PdP2 (space group Pa-3) | r2SCAN | bulk elastic modulus 152 GPa
Mg<sub>5</sub>Rh<sub>6</sub>Ga (space group #71) | r2SCAN | average volume per atom 14.5 Å³ per atom